{"formula": "CaWO4", "sg": "I41/a", "case": "Y substituting for Ca, 12.5% Y", "xc": "GGA-PBEsol", "net spin moment of the cell [μB]": 1, "largest spin moment on one atom [μB]": 0.119}
{"formula": "Si4C3Ge", "sg": "Pmc21", "case": "(010) surface, 11.3 Å film", "xc": "r²SCAN", "surface energy [J/m²]": 1.57}
{"formula": "tetragonal TaHfVC3", "sg": "I4mm", "case": "(100) surface, 9.4-Å-thick slab", "xc": "PET-MAD-S 1.6 (machine-learned potential)", "surface energy [J/m²]": 3.43}
{"formula": "orthorhombic ZnLi2GeO4", "sg": "Pmn21", "case": "(110) surface, 8.2-Å-thick slab", "xc": "DFT-LDA", "electron affinity [eV]": 3.25}
{"formula": "tetragonal RhCaSb2", "sg": "P4/nmm", "case": "(101) surface, 7.9-Å-thick slab", "xc": "GGA-PBEsol", "remark": "doubtful", "density of states within about 0.2 eV of the Fermi level [states/eV per atom]": 0.257}
{"formula": "monoclinic ordered PtS1.5Se0.5", "sg": "C2/m", "case": "isolated sheet, 1-layer slab", "xc": "HSEsol", "theoretical smallest direct gap [eV]": 2.410}
{"formula": "LaAlO3", "sg": "Imma", "xc": "GGA-PBEsol", "mean electron mass [electron masses]": 0.63}
{"formula": "tetragonal Bi2AuCa", "sg": "I4/mmm", "xc": "GGA-PBEsol", "lowest optical phonon at the zone centre (negative if imaginary) [cm⁻¹]": 30.64}
{"formula": "monoclinic Pd5V2", "sg": "C2/c", "case": "(100) surface, 12.1-Å-thick slab", "xc": "SevenNet-0 (machine-learned potential)", "surface energy [J/m²]": 1.47}
{"formula": "rhombohedral NiPd3Sb8", "sg": "R-3", "case": "(0001) surface, 11.1-Å-thick slab", "xc": "r²SCAN", "density of states within about 0.2 eV of the Fermi level [states/eV per atom]": 0.402}
{"formula": "orthorhombic NbW2TiO8", "sg": "Imm2", "case": "(010) surface, 6.9-Å-thick slab", "xc": "TM", "density of states within about 0.2 eV of the Fermi level [states/eV per atom]": 0.500}
{"formula": "orthorhombic Sn5Ag", "sg": "Cmmm", "case": "(010) surface, 7.3-Å-thick slab", "xc": "WC", "remark": "doubtful", "density of states within about 0.2 eV of the Fermi level [states/eV per atom]": 0.647}